Zr6RuGa2 (P-62m) was studied in HSEsol, where its elastic constant C33 equals 194.7 GPa, its elastic constant C44 equals 63.04 GPa, its Poisson's ratio (Hill average) equals 0.293, its longitudinal speed of sound in a polycrystal equals 5.229 km/s, its transverse speed of sound in a polycrystal equals 2.827 km/s and its elastic Debye temperature equals 347.8 K. Mg<sub>2</sub>RhAl (P6<sub>3</sub>/mmc) was studied in DFT-r2SCAN, where its elastic constant C33 equals 98.23 GPa, its elastic constant C44 equals 43.03 GPa, its Poisson's ratio (Hill average) equals 0.308, its longitudinal speed of sound in a polycrystal equals 5.738 km/s, its transverse speed of sound in a polycrystal equals 3.021 km/s and its elastic Debye temperature equals 387.3 K. wurtzite CdTe (P63mc) was studied in optB88-vdW, where its elastic constant C33 equals 64.04 GPa, its elastic constant C44 equals 10.19 GPa, its Poisson's ratio (Hill average) equals 0.353, its longitudinal speed of sound in a polycrystal equals 3.129 km/s, its transverse speed of sound in a polycrystal equals 1.493 km/s and its elastic Debye temperature equals 150.6 K. Experiment gives CdTe (F-43m) a Poisson's ratio of 0.4. Experiment gives CdTe (sphalerite, F-43m) a Debye temperature of 164 K (0 K). Experiment gives CdTe (zincblende, F-43m) a longitudinal speed of sound of 3.4 km/s (300 K) and a transverse speed of sound of 1.7 km/s (300 K). BaHOBr (P6<sub>3</sub>mc) (constrained to the SrHOBr lattice) was studied in DFT-r2SCAN, where its elastic constant C33 equals 103.6 GPa, its elastic constant C44 equals 13.20 GPa, its Poisson's ratio (Hill average) equals 0.404, its longitudinal speed of sound in a polycrystal equals 3.917 km/s, its transverse speed of sound in a polycrystal equals 1.570 km/s and its elastic Debye temperature equals 194.5 K. CrLuRh₆ (P4/mmm) was studied in DFT-PBEsol, where its elastic constant C33 equals 351.4 GPa, its elastic constant C44 equals 145.7 GPa, its Poisson's ratio (Hill average) equals 0.270, its longitudinal speed of sound in a polycrystal equals 5.723 km/s, its transverse speed of sound in a polycrystal equals 3.214 km/s and its elastic Debye temperature equals 440.0 K. Nb<sub>2</sub>V<sub>3</sub>Mo (R-3m) was studied in DFT-PBEsol, where its elastic constant C33 equals 312.3 GPa, its elastic constant C44 equals 66.17 GPa, its Poisson's ratio (Hill average) equals 0.361, its longitudinal speed of sound in a polycrystal equals 6.131 km/s, its transverse speed of sound in a polycrystal equals 2.861 km/s and its elastic Debye temperature equals 386.8 K. Within DFT-PBEsol, SrCd<sub>2</sub>Sb<sub>2</sub> (P-3m1) (constrained to the SrCd<sub>2</sub>As<sub>2</sub> lattice) is found to have an elastic constant C33 of 109.2 GPa, an elastic constant C44 of 12.37 GPa, a Poisson's ratio (Hill average) of 0.393, a longitudinal speed of sound in a polycrystal of 3.919 km/s, a transverse speed of sound in a polycrystal of 1.646 km/s and an elastic Debye temperature of 189.3 K. La<sub>2</sub>CoPtC (P4/mmm) was studied in DFT-PBEsol, where its elastic constant C33 equals 323.0 GPa, its elastic constant C44 equals 16.75 GPa, its Poisson's ratio (Hill average) equals 0.345, its longitudinal speed of sound in a polycrystal equals 4.232 km/s, its transverse speed of sound in a polycrystal equals 2.058 km/s and its elastic Debye temperature equals 255.5 K. Mo<sub>3</sub>Au<sub>2</sub> (I4/mmm) was studied in DFT-r2SCAN, where its elastic constant C33 equals 295.4 GPa, its elastic constant C44 equals 96.24 GPa and its Poisson's ratio (Hill average) equals 0.342. Hg<sub>2</sub>RhAl<sub>3</sub> (R-3m) (10 GPa) was studied in DFT-HSE06, where its elastic constant C33 equals 316.1 GPa, its elastic constant C44 equals 53.86 GPa, its Poisson's ratio (Hill average) equals 0.360, its longitudinal speed of sound in a polycrystal equals 4.515 km/s, its transverse speed of sound in a polycrystal equals 2.111 km/s and its elastic Debye temperature equals 280.2 K. NaScTe2 (R-3m) (on the lattice of NaLuTe2) was studied in DFT-PBEsol, where its elastic constant C33 equals 40.59 GPa, its elastic constant C44 equals 15.29 GPa, its Poisson's ratio (Hill average) equals 0.229, its longitudinal speed of sound in a polycrystal equals 3.341 km/s, its transverse speed of sound in a polycrystal equals 1.980 km/s and its elastic Debye temperature equals 210.8 K. Within DFT-PBEsol, Rb<sub>2</sub>K<sub>2</sub>ZnBi<sub>2</sub> (R-3m) is found to have an elastic constant C33 of 29.92 GPa, an elastic constant C44 of 2.97 GPa, a Poisson's ratio (Hill average) of 0.296, a longitudinal speed of sound in a polycrystal of 2.235 km/s, a transverse speed of sound in a polycrystal of 1.202 km/s and an elastic Debye temperature of 112.1 K.